Computed values

We ran GGA-PBE on hexagonal diamond Sn (0001) (P63/mmc) (11.3 Å film, hydrogen-capped) (remark: doubtful) and found that its electronic density of states near the Fermi level (within about 0.2 eV) is 0.021 states/eV per atom.
When CrB-type VB (Cmcm) is calculated with r²SCAN, the electronic density of states near the Fermi level (within about 0.2 eV) is 0.289 states/eV per atom and the Fermi-surface average of v_F is 4.028 10⁵ m/s.
We ran GGA-PBEsol on a (11-20) film of TaSiC2 (about 10 Å thick (on the ordered crystal's own axes), with Nb for the outermost Ta) and found that its electronic density of states near the Fermi level (within about 0.2 eV) is 0.263 states/eV per atom.
We ran RPBE on WC-type TaC (11-20) (10.6 Å film) and found that its electronic density of states near the Fermi level (within about 0.2 eV) is 0.601 states/eV per atom.